At the PBEsol on HSE06 geometries level, a complex of Ge substituting for Al and Zn substituting for Al (Ge<sub>Al</sub>–Zn<sub>Al</sub>) in wurtzite AlN [P6<sub>3</sub>mc] (charge +1, spin 1/2, about C1 symmetry, nucleus: Al with 4 N at 1.87 to 1.90 Å, 1.9 Å from the atom with the most spin, the higher in isotropic coupling's size of 2 such) (remark: the isotropic part lacks core polarization) shows a ²⁷Al Fermi contact coupling A<sub>iso</sub> of -15.6 MHz and an axial part b of the aluminum-27 hyperfine interaction (A∥ = A<sub>iso</sub> + 2b) of 0.55 MHz.
According to r2SCAN with half a core hole, the mean spectrum of 8 random O atoms in amorphous Ga-Zn mixed oxide with a molar Ga-to-Zn ratio of 1:2 (melt-quench model no. 1, without defects, 1 eV smearing, energy calibration from the experimental ZnO peak position) (remark: such values missed their lab check; a learned potential made the glass) has an E<sub>onset</sub> (O K-edge, σ = 0.25 Mb) of 532.47 eV, an absorption-weighted mean photon energy ⟨E⟩ at the O K edge from 528 to 548 eV of 539.06 eV and a X-ray energy at which the O K-edge absorption has its only peak of 536.7 eV.
At the ωB97M-V on a saddle from the learned potential OrbMol-v2 level, the gas-phase oxidative addition of SiH<sub>4</sub> to Ir(CH<sub>2</sub>CHCH<sub>2</sub>)(CO)<sub>3</sub> to form IrH(CH<sub>2</sub>CHCH<sub>2</sub>)(SiH<sub>3</sub>)(CO)<sub>3</sub> (remark: not checked against measurements; DFT didn't confirm this saddle) shows a saddle-point electronic energy on the singlet PES relative to the reactant asymptote of 39.5 kJ mol⁻¹.
At the r2SCAN+rVV10 level, the band of the antisymmetric Mo-O stretch of O bonded to Mo (one mode per cell) at the reacting site before the step O-H* + O-MoO2Cl* → (O)2MoO2* + HCl (earlier: MoO2Cl2 binds at O-H and loses Cl as HCl) on Si(100)-(2×1), with one OH and one H on each dimer, and every OH on the same side of the row (1.2 nm² cell) (remark: not checked against measurements) shows a surface-normal component of the infrared intensity per cell of 40 km/mol.
According to PBEsol on HSE06 geometries, a substitutional Au dopant (Au<sub>Ge</sub>) in diamond-cubic Ge [Fd-3m] (at the measured lattice, charge 0, spin 1/2, about Cs symmetry, nucleus: Ge with 3 Ge at 2.41 to 2.47 Å and 1 Au at 2.48 Å, 3.89 Å from the atom with the most spin) (remark: sensitive to the k-mesh; rough, as it's sensitive to the k-mesh; the isotropic part lacks core polarization) has an isotropic ⁷³Ge hyperfine constant of 1.39 MHz and a ⁷³Ge axial hyperfine parameter b (defined by A∥ = a + 2b) of 0.13 MHz.
According to harmonic transition-state theory on optB88-vdW//rev-vdW-DF2, the reaction Hf(NH2)F4* + H* → Hf(NH2)F3* + HF* on Hf/N-terminated HfN(100) (remark: the same calculation in rev-vdW-DF2 missed its lab check on barriers; a much lower path may exist; the path's real top is probably higher; probably too high; only an estimate, as no saddle converged; a reactant or product has no intact minimum) has a log10 of the forward rate coefficient in s⁻¹ per surface site at 200 °C, for unit coverages of the reactants of -33.7, a log10 of the forward rate coefficient in s⁻¹ per surface site at 300 °C, for unit coverages of the reactants of -25.4 and a log10 of the forward rate coefficient in s⁻¹ per surface site at 400 °C, for unit coverages of the reactants of -19.6.
At the PBEsol on r2SCAN geometries level, Ir impurity in ZrC [Fm-3m] (rich limits from the elemental reference phases or the onset of spontaneous vacancy formation, neglecting secondary compound phases) (remark: not checked against measurements) shows an equilibrium activation energy for diffusion by the interstitial mechanism, relative to its most stable site (Zr-rich limit) of 5.17 eV and an equilibrium activation energy for diffusion by the interstitial mechanism, relative to its most stable site (C-rich limit) of 6.13 eV.
At the HSE06 on r2SCAN+rVV10 geometries level, tetragonal (P42/nmc) ZrO<sub>2</sub> co-doped with 6.25 at.% La and 6.25 at.% Ta (cation basis) (on a (001) polar-phase template at +2% epitaxial strain, in its own energetically favored orientation, one Zr<sub>28</sub>La<sub>2</sub>Ta<sub>2</sub>O<sub>64</sub> quasirandom configuration) (remark: not checked against measurements; the tetragonal cell is distorted, and is tetragonal only on average) shows a calculated VBM–CBM gap (counting any defect levels) of 5.5 eV.
At the harmonic transition-state theory on r2SCAN+rVV10//rev-vdW-DF2 level, the reaction chd* → cyclo[CH2CHCHCHCHCH]* + H* on Ir(111) precovered with 1.9 (EtCp) per nm² (1.61 nm² cell, chd: 1,3-cyclohexadiene) (remark: the same calculation in rev-vdW-DF2 missed its lab check on clean surfaces' barriers; may be too fast, as any rise to the separated fragments isn't counted) shows a log10 k<sub>fwd</sub> (s⁻¹) at 200 °C of 9.1, a log10 k<sub>fwd</sub> (s⁻¹) at 300 °C of 9.8 and a log10 k<sub>fwd</sub> (s⁻¹) at 400 °C of 10.3.
At the transition-state theory with Eckart tunneling on r2SCAN-D4//ωB97X-D3(BJ) level, the gas-phase oxidative addition of Si<sub>2</sub>H<sub>6</sub> to RhH(CO)<sub>3</sub> to form RhH(SiH<sub>3</sub>)<sub>2</sub>(CO)<sub>3</sub> (remark: the same calculation in ωB97M-V missed its lab check on rates; may be far slower at low pressure) shows a log10 rate constant (cm3 molecule-1 s-1, 100 °C, high-P limit) of -15.9, a log10 rate constant (cm3 molecule-1 s-1, 200 °C, high-P limit) of -15.6, a log10 rate constant (cm3 molecule-1 s-1, 300 °C, high-P limit) of -15.4 and a log10 rate constant (cm3 molecule-1 s-1, 400 °C, high-P limit) of -15.2.
According to PBEsol ΔSCF on r2SCAN+rVV10 geometries, a surface Si atom (bonded to 3 N, and to O of the adsorbate; 1.8 Å below the adsorbate-free surface's top heavy atom) beside reacted 2,2,6,6-tetramethyl-3,5-heptanedione (enol) (inserted into a surface Si-N bond) on amorphous Si3N4 with 4.3 NH2 and 4.3 NH per nm² (coverage 0.43 per nm²) (remark: its lab check passed, but had no case like this; one small patch, and a learned potential made the glass; the surface is metastable, as it has a lower form; other products may be lower) has a Si 2p3/2 core ionization energy (relative to the vacuum level of the surface with no adsorbate, calibrated using one experimental peak) of 105.47 eV and a Si 2p3/2 relative binding energy (substrate line set to zero) of 0.36 eV.
At the LDA on r2SCAN+rVV10 geometries level, a free-standing (110) film of 4 cation layers cut from rutile (P42/mnm) GeO2 (2×1 cell, with 2 HCl taken up on each face per 36 Å² cell) (remark: not checked against measurements) shows a surface energy per unit area (mean of both faces, relative to the crystal and free HCl at 0 K) of -0.2 J/m2, an energy relative to bulk rutile (P42/mnm) and isolated HCl at 0 K of -48.1 meV per cation and a ΔE per adsorbed HCl with respect to the clean film (negative when adsorption is favored) of -1.619 eV.
At the r2SCAN molecular dynamics level, the recoil ejection of Si from the surface of bare NiSi(010), in the setting Pnma, whose b is the shortest axis (kick 25° from the outward normal at a random open azimuth to the Si atom, which has 4 Si-Ni and 1 Si-Si bonds to the surface and lies 0.01 Å below the highest atom, 1.13 nm² cell at 0 K) (remark: not checked against measurements; a weaker kick sends it skimming sideways, and might free it in the end) shows a threshold recoil energy of 8.69 eV and a ratio of the threshold recoil energy T<sub>th</sub> to the fixed-atom removal energy E<sub>rem</sub> of 1.41.
According to r²SCAN, a complex of Zn substituting for Ga and a missing As atom (Zn<sub>Ga</sub>–v<sub>As</sub>) in cubic GaAs (total magnetization (μB): 0 for q = +2, 1 for q = +1) (remark: one charge is never the lowest (negative U); such barriers missed their lab check, and real ones can be far lower) has a classical hole capture barrier at charge +1 from the configuration coordinate diagram of 0.03 eV and a hole capture barrier from Marcus theory (initial charge state +1) of 0.02 eV.
According to r2SCAN+rVV10, a bilayer of GaSe-type GaInS2 (S-In-Ga-S from the bottom) on SnSe2 in AbC AccA stacking (registry given bottom first, anions in caps, strained to a shared lattice constant a) (remark: not checked against measurements) has a vertical distance between the nearest atomic planes of adjacent layers of 3.147 Å, an electrostatic potential of the top vacuum region relative to the bottom one of 329.3 mV, a rigid-layer shear mode frequency of 14.2 cm^-1, an interlayer breathing mode frequency in the rigid-layer approximation of 27.3 cm^-1 and a net number of electrons transferred per unit area from the lower layer to the upper layer of 0.07 ×10¹² cm⁻².
At the HSE06 level, an O vacancy near the interface of SiO2 on the polar faces of Al0.25Ga0.75N (1.0 Å into the amorphous SiO2 from interface 1, the metal face, (0001), of Al0.25Ga0.75N against SiO2, at a site bonded to 1 Al + 1 Si) (remark: one site in one model; includes a wider rearrangement of the stack; this method missed its lab check) shows a defect effective U parameter centered on charge state +1 of -0.79 eV.
According to r2SCAN-D4/SMD//B3LYP-D4, F⁻ attack on an AlCl2(H2O)-NHAl(OH)2(H2O) cluster representing AlN with Al–N bond rupture in aqueous medium (3 additional explicit waters, etchant concentration 1 mol/L, via initial coordination of the entering group to the metal) (remark: this method missed its lab check; the change with temperature is unreliable; the metal has fewer neighbors than in many solids, so may react far more easily than its film; the metal may hold too few waters; ωB97M-V's barriers on metals are below measured ones; forms with a further bridge, which can be much lower, were left out) has a log10(k<sub>Eyring</sub>/s⁻¹) per bond at 80 °C with 1 mol/L etchant of 5.3.
At the RPBE level, a single F adatom on bare W-terminated WC(0001) (remark: the same calculation in r2SCAN+rVV10 missed its lab check on barriers) shows a lowest hopping diffusion barrier of 0.389 eV.
According to r²SCAN, a complex of Hf substituting for In and a missing Ga atom (Hf<sub>In</sub>–v<sub>Ga</sub>) in ZnGaInO<sub>4</sub> [P2/m] (cation-ordered structure, In site coordinated by 6 O, average distance 2.19 Å, total magnetic moment 3 μB for q = +3 and 2 μB for q = +2) (remark: the same atoms are lower as another defect; the spin is unsure; one charge would lose its carrier to a band) has a mass-weighted displacement ΔQ between charge states +3 and +2 of 4.93 amu^½ Å and a max. atomic displacement, +3/+2 of 0.82 Å.
According to r2SCAN + T-matrix and Boltzmann transport, K on In's site in zinc-blende InP [F-43m] (charge -2, K relaxed off the site, no free-carrier scattering) (remark: this method missed its lab check on dopants that give free carriers; the defect's scattering is probably a little low) has a k<sub>L</sub> (300 K, defect conc. 1e17 cm⁻³) of 62.8 W/(m K), a lattice thermal conductivity κ<sub>L</sub> (300 K, 1e18 defects/cm³) of 54.1 W/(m K), a lattice thermal conductivity κ<sub>l</sub> (300 K, 1e19 defects/cm³) of 33.8 W/(m K), a lattice contribution to the thermal conductivity at room temperature with 1 × 10²⁰ defects per cm³ of 16.0 W/(m K) and a lattice thermal conductivity at room temperature for a defect concentration of 1 × 10²¹ cm⁻³ of 5.90 W/(m K).
According to harmonic transition-state theory on optB88-vdW//rev-vdW-DF2, the conversion of adsorbed W(C<sub>2</sub>H<sub>5</sub>)Cl<sub>5</sub> and adsorbed hydrogen into adsorbed WCl<sub>5</sub> and adsorbed C<sub>2</sub>H<sub>6</sub> on W(110) (remark: the same calculation in rev-vdW-DF2 missed its lab check on barriers; only an estimate, as no saddle converged) has a log10 of the forward rate coefficient in s⁻¹ per surface site at 200 °C, for unit coverages of the reactants of 10.1, a log10 of the forward rate coefficient in s⁻¹ per surface site at 300 °C, for unit coverages of the reactants of 10.4, a log10 of the forward rate coefficient in s⁻¹ per surface site at 400 °C, for unit coverages of the reactants of 10.6 and a log₁₀(k_−1/s⁻¹), reverse step, per site with θ = 1 for each reacting adsorbate, T = 300 °C of -13.9.
According to r²SCAN, an extra Ag atom in fluorosilicate glass (SiOF) with 7% F (charge +1, mean over cells) (remark: the glass is a bond-switching model) has a Bader charge of Ag at the highest-energy point of the migration path of 0.78 e, a net spin moment at the migration saddle point of 0.0 μ_B, an Ag nearest-neighbor distance at the top of the migration barrier of 2.34 Å and a glass strain energy at the top of the migration barrier of 0.39 eV.
According to r²SCAN, a complex of N substituting for O and Y substituting for Al (N<sub>O</sub>–Y<sub>Al</sub>) in α-Al<sub>2</sub>O<sub>3</sub> [R-3c] (most favourable atomic arrangement for each defect charge) (remark: not checked against measurements) has a relaxation volume for q = +1, E<sub>F</sub> at the VBM of 15.8 Å3, a charge-state +1 relaxation volume, Fermi level pinned to the conduction band edge of 23.7 Å3, a rate of change of the formation energy with equibiaxial tensile strain in (001), charge +1, Fermi level at the top of the valence band of -327 meV/%, a minimum ∂E<sub>form</sub>/∂ε over orientations, uniaxial tension along [100] with lateral relaxation, charge state +1, Fermi level at E<sub>v</sub> of -186 meV/% and a maximum strain derivative of the defect formation energy over orientations, uniaxial tension along [100], charge state +1, Fermi level at the VBM of -77 meV/%.
At the r2SCAN on HSE06 geometries level, a complex of La substituting for Zr and N substituting for O (La<sub>Zr</sub>–N<sub>O</sub>) in m-ZrO<sub>2</sub> (charge -1, spin 1/2, on the O site with 4 Zr at a mean 2.21 Å, about C1 symmetry, nucleus: O with 4 Zr at 2.12 to 2.36 Å, 2.6 Å from the atom with the most spin) (remark: this charge is never the stable one; in a test radical the isotropic part was over 25% off the all-electron value) shows a Fermi contact hyperfine coupling a<sub>iso</sub> of ¹⁷O of -16.3 MHz and a uniaxial hyperfine constant b of the oxygen-17 nucleus (A∥ = a + 2b) of -6.35 MHz.